compound & symmetry & measured & method & result \\
\hline
CrGe4 & P-3m1 & - & r2SCAN meta-GGA & maximum local moment m_max 2.81 μB \\
monoclinic lanthanum aluminum oxide & P21/m & LaAlO3 (perovskite, R-3c): density = 6.532 g/cm³ (from unit-cell volume) & r2SCAN meta-GGA & ρ_calc 5.05 g/cm^3; cohesion energy 6.72 eV atom⁻¹ \\
LiFeGeO4 & C2221 & - & r2SCAN+U & volume per atom 13.0 Å³ per atom \\
triclinic Sr2FeAuS4 & P-1 & - & r2SCAN meta-GGA & magnetic moment per atom 0.00 μB/atom \\